How well do first-principles methods describe YbMo6Se8 (R-3)?

### Band gap
| source | value | notes |
|---|---|---|
| DFT (r2SCAN) | 0.00 eV | calculated |
| hybrid DFT (HSE06) | 0.00 eV | calculated |
| experiment | 0 eV | hR15, a metal, no gap |